DFT results

Calculations on the reaction [C4H7O2]* + Ru(EtCp)2 → EtCp* + [C4H7O2]Ru(EtCp)* (Ru(EtCp)2 = bis(ethylcyclopentadienyl)ruthenium) at a full inhibitor layer of butanoic acid (bound by nPrCOOH → C4H7O2* + ½ H2; 6.1 per nm²) on bare Cu(111) (1.48 nm² cell, gas at 10 Pa) with transition-state theory on optB88-vdW//r²SCAN+rVV10 (remark: not checked against measurements; a surface atom is drawn up, over an unknown barrier; from a constrained structure, not a true saddle; the final products' energy is unknown; with estimated vibrations) yield a log₁₀ of the net reaction rate per surface site (s⁻¹) at 150 °C, side reactions ignored of -76.5, a log₁₀ of the net reaction rate per surface site (s⁻¹) at 250 °C, side reactions ignored of -62.0 and a log₁₀ of the net reaction rate per surface site (s⁻¹) at 350 °C, side reactions ignored of -52.1.
Calculations on the reaction [C4H10N]* + HfCl4 → Cl* + [C4H10N]HfCl3 at a full inhibitor layer of butylamine (bound by BuNH2 + OH* → C4H10N* + H2O; 4.2 per nm²) on a-HfO2 (6.7 OH/nm²) (A = 1.19 nm², P = 10 Pa) with transition-state theory on rev-vdW-DF2//r²SCAN+rVV10 (remark: not checked against measurements; one patch of a glass that a learned potential made; with estimated vibrations) yield a log₁₀ of the net reaction rate per surface site (s⁻¹) at 150 °C, side reactions ignored of -4.2, a log₁₀ of the net reaction rate per surface site (s⁻¹) at 250 °C, side reactions ignored of -3.6 and a log₁₀ of the net reaction rate per surface site (s⁻¹) at 350 °C, side reactions ignored of -3.2.
With transition-state theory on optB88-vdW//r²SCAN+rVV10, we obtain for the reaction Mo(CO)6 → Mo(CO)5* + CO on SiO2(101) (α-cristobalite, NH2 coverage 4.9 nm⁻²) (A = 1.63 nm², P = 10 Pa) (remark: r2SCAN+rVV10 missed its lab check on sticking probabilities; the slab has a lower form; the surface is metastable, as it has a lower form) a log₁₀ of the net reaction rate per surface site (s⁻¹) at 150 °C, side reactions ignored of -6.0, a log₁₀ of the net reaction rate per surface site (s⁻¹) at 250 °C, side reactions ignored of -4.9, a log₁₀ of the net reaction rate per surface site (s⁻¹) at 350 °C, side reactions ignored of -4.1 and a log₁₀ of the net reaction rate per surface site (s⁻¹) at 450 °C, side reactions ignored of -3.5.
Calculations on the reaction RuO4 → RuO3* + O* on W(110), with half a layer of O in threefold hollows (2×1) (1.13 nm² cell, gas at 10 Pa) with transition-state theory on rev-vdW-DF2//r²SCAN+rVV10 (remark: this method missed its lab check on sticking probabilities; a bond of the adsorbed molecule is much longer than in the gas; a higher saddle may lie on the way; a lower path may exist; includes a rearrangement of the surface; other bonds change too; the product can fall back, so it assumes a further step that takes 1 s) yield a log₁₀ of the net reaction rate per surface site (s⁻¹) at 150 °C, side reactions ignored of -0.3, a log₁₀ of the net reaction rate per surface site (s⁻¹) at 250 °C, side reactions ignored of -0.2, a log₁₀ of the net reaction rate per surface site (s⁻¹) at 350 °C, side reactions ignored of -0.1 and a log₁₀ of the net reaction rate per surface site (s⁻¹) at 450 °C, side reactions ignored of -0.1.
Calculations on the reaction [C2H5S]* + Ru(EtCp)2 → EtCp* + [C2H5S]Ru(EtCp) (Ru(EtCp)2 = bis(ethylcyclopentadienyl)ruthenium) at a full inhibitor layer of ethanethiol (bound by EtSH → C2H5S* + ½ H2; 5.0 per nm²) on bare TiN(100) (1.78 nm² cell, gas at 10 Pa) with transition-state theory on optB88-vdW//r²SCAN+rVV10 (remark: not checked against measurements; a higher saddle may lie on the way; no saddle was found; other bonds change too; the products lie above the transition state; with estimated vibrations) yield a log₁₀ of the net reaction rate per surface site (s⁻¹) at 150 °C, side reactions ignored of -38.3, a log₁₀ of the net reaction rate per surface site (s⁻¹) at 250 °C, side reactions ignored of -30.3 and a log₁₀ of the net reaction rate per surface site (s⁻¹) at 350 °C, side reactions ignored of -24.9.
With transition-state theory on rev-vdW-DF2//r²SCAN+rVV10, we obtain for the reaction [C3H4F3S]* + Ru(tmm)(CO)3 → [C3H4F3S]Ru(tmm)(CO)2* + CO (Ru(tmm)(CO)3 = tricarbonyl(trimethylenemethane)ruthenium) at a full inhibitor layer of CF3C2H4SH (bound by CF3C2H4SH → C3H4SF3* + ½ H2; 5.7 per nm²) on clean ruthenium (0001) surface (A = 1.57 nm², P = 10 Pa) (remark: not checked against measurements; from a constrained structure, not a true saddle; its electronic state is in doubt; the final products' energy is unknown; with estimated vibrations) a log₁₀ of the net reaction rate per surface site (s⁻¹) at 150 °C, side reactions ignored of -118.5, a log₁₀ of the net reaction rate per surface site (s⁻¹) at 250 °C, side reactions ignored of -96.1 and a log₁₀ of the net reaction rate per surface site (s⁻¹) at 350 °C, side reactions ignored of -80.8.